DFT results

[HSE06] ZrGe2 [I4/mmm] (remark: doubtful: it includes the strain energy of another functional's geometry): relative energy vs. the P6222 polymorph = 224.7 meV atom⁻¹